Relaxed structures from a DFT study of interstitial Al inside the layer in free-standing monolayer 2H-WS2

They can include metastable forms and reference structures, such as a clean host or a free molecule. Learned potentials proposed many of the starting structures, and made any amorphous part.

A slab (AlS72W36, charge +1, net moment 2 μB), relaxed in HSE06:
109
Lattice="18.9535 0 0 -9.4768 16.4142 0 0 0 19" pbc="T T F"
S 4.454 15.356 7.84
S 6.387 1.849 7.94
S 9.5 1.838 7.937
S 12.64 1.821 7.946
S 3.279 1.877 7.936
S 1.629 4.619 7.936
S 4.793 4.601 7.941
S 7.937 4.584 7.938
S 11.079 4.572 7.943
S 14.233 4.553 7.949
S -1.561 4.779 7.86
S 3.182 7.314 7.935
S 6.347 7.312 7.938
S 9.496 7.311 7.94
S 12.643 7.305 7.94
S -3.17 7.352 7.936
S 0.023 7.361 7.933
S -4.733 10.041 7.936
S -1.586 10.041 7.932
S 1.557 10.022 7.93
S 4.721 10.004 7.936
S 7.905 10.038 7.942
S 11.058 10.044 7.942
S -6.259 12.74 7.933
S -0.03 12.746 7.93
S 3.063 12.687 7.926
S 6.22 12.698 7.931
S -3.139 12.759 7.936
S -7.663 15.426 7.882
S 7.626 15.387 7.919
S -4.601 15.495 7.915
S -1.555 15.495 7.928
S 1.489 15.474 7.93
S 15.879 1.758 8.006
S 0.009 1.956 7.956
S 9.469 12.808 7.97
W 3.406 0.033 9.502
W 6.398 0.007 9.501
W 9.455 0.003 9.5
Al 0.944 0.212 9.504
W 17.566 0.664 9.501
W 11.074 2.742 9.5
W 14.225 2.722 9.5
W 1.71 2.823 9.501
W 4.824 2.78 9.501
W 7.945 2.763 9.501
W -1.529 3.135 9.5
W -3.154 5.544 9.5
W 3.201 5.511 9.501
W 6.364 5.5 9.501
W 9.505 5.49 9.5
W 12.657 5.481 9.5
W 0.032 5.566 9.501
W -4.743 8.234 9.501
W -1.575 8.24 9.501
W 1.597 8.229 9.501
W 4.754 8.204 9.501
W 7.917 8.221 9.501
W 11.069 8.22 9.501
W -6.3 10.94 9.501
W -3.153 10.945 9.501
W -0.015 10.936 9.501
W 3.121 10.898 9.5
W 6.288 10.909 9.501
W 9.48 10.959 9.501
W -7.799 13.631 9.502
W 1.521 13.645 9.5
W 4.598 13.59 9.5
W 7.768 13.588 9.501
W -4.688 13.68 9.502
W -1.575 13.675 9.501
W 5.861 16.125 9.5
W 3.039 16.375 9.5
S 15.878 1.757 10.994
S 0.009 1.956 11.046
S 9.468 12.808 11.033
S 6.388 1.849 11.063
S 9.501 1.838 11.063
S 12.64 1.821 11.054
S 3.279 1.877 11.068
S 1.629 4.62 11.067
S 4.793 4.602 11.061
S 7.937 4.584 11.064
S 11.079 4.571 11.058
S 14.233 4.553 11.051
S -1.562 4.779 11.141
S 3.182 7.314 11.067
S 6.347 7.312 11.064
S 9.496 7.311 11.061
S 12.643 7.305 11.061
S -3.17 7.352 11.065
S 0.023 7.361 11.068
S -4.732 10.04 11.067
S -1.585 10.041 11.069
S 1.558 10.022 11.071
S 4.721 10.005 11.065
S 7.905 10.038 11.059
S 11.058 10.044 11.06
S -6.259 12.739 11.071
S -0.03 12.746 11.071
S 3.063 12.687 11.074
S 6.22 12.699 11.071
S -3.139 12.759 11.067
S -7.662 15.426 11.124
S 7.626 15.388 11.082
S -4.601 15.495 11.088
S -1.554 15.495 11.074
S 1.49 15.474 11.071
S 4.454 15.356 11.16

A slab (AlS72W36, net moment 1 μB), relaxed in HSE06:
109
Lattice="18.9535 0 0 -9.4768 16.4142 0 0 0 19" pbc="T T F"
S 3.172 1.819 7.026
S 6.33 1.818 7.016
S 9.487 1.818 7.009
S 12.645 1.817 7.017
S 15.802 1.819 7.027
S -1.572 4.546 7.027
S 1.593 4.547 7.026
S 4.75 4.554 7.016
S 7.908 4.553 7.008
S 11.067 4.553 7.008
S 14.225 4.554 7.017
S -3.148 7.288 7.013
S 0.01 7.285 7.016
S 3.169 7.288 7.012
S 6.329 7.288 7.009
S 9.487 7.289 7.008
S 12.646 7.288 7.009
S -4.728 10.025 7.013
S -1.57 10.024 7.011
S 1.591 10.024 7.011
S 4.749 10.025 7.012
S 7.907 10.023 7.016
S 11.067 10.023 7.016
S -6.314 12.761 7.026
S -3.152 12.762 7.016
S 0.01 12.761 7.011
S 3.173 12.762 7.016
S 6.335 12.761 7.026
S 9.487 12.757 7.026
S -4.732 15.502 7.026
S -1.57 15.496 7.013
S 1.591 15.496 7.013
S 4.753 15.502 7.027
S 0.01 1.814 7.058
S -7.891 15.498 7.057
S 7.911 15.498 7.058
W 3.185 0.012 8.591
W 15.789 0.013 8.592
W 1.615 2.733 8.591
W 4.756 2.733 8.577
W 7.912 2.732 8.567
W 11.063 2.732 8.567
W 14.219 2.733 8.578
W 17.36 2.733 8.592
W -3.152 5.47 8.574
W 0.01 5.465 8.579
W 3.173 5.47 8.573
W 6.332 5.467 8.567
W 9.487 5.465 8.564
W 12.642 5.467 8.567
W -4.729 8.2 8.567
W -1.57 8.202 8.569
W 1.59 8.202 8.568
W 4.75 8.2 8.567
W 7.908 8.196 8.567
W 11.066 8.196 8.567
W -6.305 10.931 8.574
W -3.148 10.935 8.569
W 0.01 10.936 8.567
W 3.169 10.935 8.568
W 6.325 10.931 8.573
W 9.487 10.928 8.577
W 7.916 13.649 8.591
W 11.058 13.649 8.591
W -4.728 13.672 8.579
W -1.568 13.672 8.569
W 1.589 13.672 8.569
W 4.748 13.672 8.579
W -9.466 16.408 8.612
W -3.143 16.408 8.574
W 0.01 16.409 8.567
W 3.163 16.408 8.574
S 6.341 1.82 10.128
S 9.487 1.819 10.124
S 12.634 1.82 10.129
S -1.578 4.568 10.136
S 1.599 4.568 10.136
S 4.757 4.563 10.128
S 7.91 4.555 10.123
S 11.064 4.555 10.123
S 14.217 4.563 10.129
S -3.15 7.294 10.126
S 0.011 7.295 10.127
S 3.171 7.294 10.126
S 6.33 7.288 10.123
S 9.487 7.286 10.123
S 12.644 7.288 10.124
S -4.724 10.021 10.126
S -1.568 10.025 10.124
S 1.589 10.025 10.124
S 4.745 10.02 10.126
S 7.904 10.012 10.128
S 11.07 10.012 10.128
S -6.299 12.745 10.136
S 6.32 12.745 10.136
S -3.143 12.757 10.127
S 0.01 12.759 10.124
S 3.164 12.757 10.127
S -4.711 15.496 10.136
S -1.564 15.494 10.126
S 1.584 15.494 10.126
S 4.732 15.496 10.136
S 3.194 1.832 10.15
S 15.78 1.832 10.151
S 0.011 1.858 10.153
S 9.487 12.731 10.15
S -7.853 15.476 10.152
S 7.873 15.476 10.153
Al -9.469 16.409 11.992

A slab (AlS72W36, net moment 1 μB), relaxed in HSE06:
109
Lattice="18.9535 0 0 -9.4768 16.4142 0 0 0 19" pbc="T T F"
S -7.605 15.396 7.844
S 4.447 15.353 7.846
S 6.38 1.845 7.938
S 9.498 1.836 7.937
S 12.642 1.819 7.947
S 3.26 1.86 7.938
S 1.617 4.604 7.943
S 4.783 4.591 7.941
S 7.931 4.582 7.937
S 11.076 4.57 7.942
S 14.233 4.551 7.949
S -1.564 4.792 7.859
S 3.179 7.308 7.935
S 6.344 7.311 7.938
S 9.493 7.311 7.939
S 12.642 7.303 7.939
S -3.169 7.354 7.934
S 0.024 7.365 7.929
S -4.727 10.035 7.932
S -1.582 10.039 7.929
S 1.56 10.021 7.928
S 4.724 10.008 7.935
S 7.906 10.047 7.943
S 11.059 10.044 7.942
S -6.241 12.726 7.93
S -0.028 12.742 7.927
S 3.062 12.685 7.923
S 6.23 12.715 7.944
S -3.13 12.753 7.931
S 7.602 15.395 7.917
S -4.596 15.489 7.918
S -1.554 15.492 7.926
S 1.488 15.471 7.928
S 15.883 1.757 8.004
S 0.002 1.967 7.954
S 9.483 12.819 7.967
Al 0.88 0.013 9.501
W 3.397 0.019 9.5
W 6.4 0.003 9.499
W 9.455 0 9.498
W 17.585 0.684 9.501
W 11.072 2.741 9.499
W 14.232 2.72 9.499
W 1.692 2.789 9.5
W 4.812 2.768 9.499
W 7.94 2.76 9.499
W -1.526 3.146 9.5
W 3.193 5.503 9.499
W 6.357 5.495 9.499
W 9.501 5.489 9.499
W 12.655 5.479 9.499
W -3.158 5.55 9.499
W 0.023 5.578 9.5
W -4.741 8.232 9.499
W -1.573 8.242 9.499
W 1.597 8.228 9.499
W 4.751 8.204 9.499
W 7.916 8.224 9.499
W 11.067 8.219 9.499
W -6.29 10.931 9.499
W -3.148 10.941 9.499
W -0.013 10.934 9.499
W 3.123 10.899 9.499
W 6.289 10.915 9.499
W 9.483 10.968 9.499
W -7.777 13.615 9.5
W 1.52 13.64 9.499
W 4.583 13.595 9.499
W 7.799 13.622 9.5
W -4.674 13.669 9.499
W -1.571 13.67 9.499
W 5.87 16.135 9.5
W 3.034 16.372 9.499
S 15.882 1.758 10.996
S 0.002 1.967 11.048
S 14.232 4.551 11.049
S 9.483 12.819 11.033
S 6.381 1.844 11.06
S 9.498 1.836 11.06
S 12.642 1.819 11.051
S 3.261 1.86 11.061
S 1.617 4.605 11.056
S 4.784 4.592 11.057
S 7.931 4.582 11.06
S 11.076 4.57 11.055
S -1.564 4.793 11.14
S 3.179 7.308 11.063
S 6.344 7.311 11.059
S 9.493 7.311 11.058
S 12.642 7.303 11.059
S -3.169 7.354 11.063
S 0.024 7.365 11.069
S -4.726 10.035 11.065
S -1.582 10.04 11.068
S 1.56 10.021 11.069
S 4.724 10.008 11.063
S 7.906 10.046 11.055
S 11.059 10.044 11.056
S -6.241 12.725 11.069
S -0.028 12.742 11.07
S 3.061 12.685 11.075
S 6.23 12.715 11.055
S -3.129 12.752 11.066
S 7.601 15.395 11.084
S -4.595 15.489 11.08
S -1.554 15.492 11.071
S 1.488 15.471 11.069
S -7.604 15.395 11.156
S 4.446 15.353 11.153

A slab (AlS72W36, net moment 1 μB), relaxed in rev-vdW-DF2:
109
Lattice="19.0394 0 0 -9.5197 16.4886 0 0 0 19" pbc="T T F"
S 7.71 15.444 7.535
S 14.272 4.577 7.745
S -3.171 7.329 7.744
S 12.683 7.323 7.742
S -4.758 10.078 7.744
S 11.099 10.072 7.745
S 3.14 12.805 7.739
S 6.3 12.768 7.712
S 4.688 15.561 7.713
S 6.311 1.837 7.838
S 9.494 1.832 7.781
S 12.679 1.833 7.751
S 15.893 1.873 7.759
S 0.043 1.97 7.762
S 4.746 4.547 7.838
S -1.576 4.572 7.801
S 7.912 4.568 7.793
S 11.089 4.574 7.757
S 0.005 7.309 7.779
S 3.167 7.306 7.792
S 6.334 7.306 7.781
S 9.506 7.316 7.757
S 4.741 10.049 7.756
S -1.59 10.074 7.755
S 1.575 10.061 7.761
S 7.927 10.064 7.751
S -6.348 12.838 7.801
S -3.187 12.838 7.779
S -0.02 12.822 7.761
S 9.568 12.827 7.759
S -7.793 15.54 7.763
S -1.609 15.578 7.792
S 1.553 15.57 7.756
S 3.14 1.812 7.947
S 1.6 4.54 7.874
S -4.788 15.605 7.874
W 9.39 16.414 8.839
W 11.1 2.746 9.336
W 14.274 2.747 9.322
W 9.515 5.493 9.344
W 12.685 5.493 9.322
W 15.846 5.508 9.326
W -1.592 8.245 9.333
W 7.929 8.24 9.336
W 11.1 8.239 9.322
W 14.274 8.241 9.314
W -3.175 10.988 9.333
W -0.007 10.988 9.334
W 3.161 10.984 9.329
W 6.329 10.977 9.32
W 9.516 10.988 9.322
W 12.693 10.969 9.326
W 1.573 13.734 9.329
W 4.734 13.726 9.296
W 7.893 13.708 9.251
W 3.151 16.481 9.32
W 6.298 16.47 9.251
W 6.363 0.001 9.403
W 7.93 2.748 9.381
W -1.56 2.76 9.404
W -0.006 5.512 9.39
W 3.182 5.51 9.403
W 6.345 5.494 9.38
W 1.579 8.245 9.354
W 4.754 8.241 9.353
W -4.75 13.728 9.39
W -1.59 13.734 9.354
W -7.91 13.758 9.404
W -0.005 16.485 9.353
W 4.76 2.748 9.454
W 1.563 2.761 9.525
W -6.347 16.463 9.525
S 7.979 15.599 10.707
S 9.536 1.829 10.932
S 12.693 1.824 10.899
S 15.844 1.793 10.884
S -1.646 4.641 10.933
S 7.948 4.589 10.944
S 11.111 4.58 10.909
S 14.266 4.576 10.899
S -3.191 7.338 10.899
S 6.352 7.344 10.932
S 9.522 7.332 10.909
S 12.689 7.326 10.892
S -0.017 7.357 10.938
S 3.171 7.363 10.947
S -4.761 10.056 10.899
S -1.593 10.073 10.909
S 1.579 10.085 10.916
S 4.752 10.084 10.912
S 7.926 10.081 10.899
S 11.096 10.066 10.899
S -6.323 12.743 10.933
S -3.157 12.795 10.937
S 0.004 12.814 10.915
S 3.17 12.822 10.895
S 6.336 12.828 10.869
S 9.474 12.825 10.884
S -1.558 15.554 10.948
S 1.589 15.562 10.912
S 4.758 15.562 10.869
S 6.379 1.83 10.991
S 4.774 4.609 10.991
S 1.603 4.671 11
S -4.673 15.541 11
S 3.198 1.846 11.074
Al 0.496 0.287 11.184
S -0.072 2.353 11.465
S -7.519 15.249 11.465

A slab (AlS72W36, charge -1, net moment 2 μB), relaxed in rev-vdW-DF2:
109
Lattice="19.0394 0 0 -9.5197 16.4886 0 0 0 19" pbc="T T F"
S 0 2.173 7.699
S -7.638 15.402 7.699
S 7.639 15.403 7.699
S 3.185 1.839 7.936
S 6.355 1.837 7.928
S 9.52 1.834 7.932
S 12.684 1.837 7.928
S 15.854 1.839 7.936
S -1.61 4.633 7.92
S 1.61 4.633 7.92
S 4.768 4.585 7.928
S 7.936 4.582 7.934
S 11.104 4.582 7.934
S 14.271 4.585 7.928
S -3.176 7.343 7.925
S 0 7.346 7.922
S 3.176 7.343 7.924
S 6.348 7.327 7.932
S 9.52 7.325 7.934
S 12.691 7.327 7.932
S -4.748 10.066 7.925
S -1.583 10.079 7.924
S 1.583 10.079 7.924
S 4.748 10.066 7.924
S 7.933 10.066 7.928
S 11.107 10.066 7.928
S -6.312 12.778 7.92
S -3.158 12.816 7.922
S 0 12.82 7.924
S 3.158 12.816 7.922
S 6.312 12.778 7.92
S 9.52 12.81 7.936
S -4.703 15.566 7.92
S -1.572 15.568 7.924
S 1.572 15.568 7.924
S 4.703 15.566 7.92
W 0 0.001 8.319
W 7.936 2.749 9.508
W 11.104 2.749 9.508
W -1.593 2.799 9.49
W 1.593 2.799 9.489
W 4.766 2.751 9.502
W 14.274 2.751 9.502
W -3.183 5.52 9.5
W 0 5.521 9.497
W 3.183 5.52 9.5
W 6.349 5.498 9.508
W 9.52 5.496 9.51
W 12.69 5.498 9.508
W -4.758 8.245 9.505
W 4.758 8.245 9.505
W 7.933 8.241 9.508
W 11.107 8.241 9.508
W -1.586 8.254 9.502
W 1.586 8.254 9.502
W -6.331 10.972 9.5
W -3.165 10.988 9.502
W 0 10.992 9.502
W 3.165 10.988 9.502
W 6.331 10.972 9.5
W 9.52 10.986 9.502
W -7.893 13.709 9.49
W -4.738 13.728 9.497
W -1.579 13.735 9.502
W 1.579 13.735 9.502
W 4.738 13.728 9.497
W 7.893 13.71 9.49
W -6.3 16.469 9.489
W -3.147 16.485 9.5
W 0 16.487 9.505
W 3.148 16.485 9.5
W 6.3 16.469 9.49
Al 0 0 10.757
S 3.166 1.828 11.05
S 6.348 1.832 11.08
S 9.52 1.831 11.083
S 12.691 1.832 11.08
S 15.874 1.828 11.05
S -1.605 4.619 11.069
S 1.605 4.62 11.069
S 4.761 4.581 11.08
S 7.933 4.58 11.084
S 11.106 4.58 11.084
S 14.279 4.581 11.08
S -3.173 7.34 11.081
S 0 7.34 11.079
S 3.173 7.34 11.081
S 6.345 7.329 11.083
S 9.52 7.328 11.084
S 12.694 7.329 11.083
S -4.75 10.071 11.081
S -1.583 10.079 11.081
S 1.583 10.079 11.081
S 4.75 10.071 11.081
S 7.932 10.075 11.08
S 11.107 10.075 11.08
S -6.322 12.789 11.069
S -3.163 12.819 11.079
S 0 12.82 11.081
S 3.163 12.819 11.079
S 6.322 12.789 11.068
S 9.52 12.833 11.05
S -4.717 15.569 11.069
S -1.577 15.566 11.081
S 1.577 15.566 11.081
S 4.717 15.569 11.068
S 0 2.148 11.3
S -7.659 15.414 11.301
S 7.659 15.415 11.301
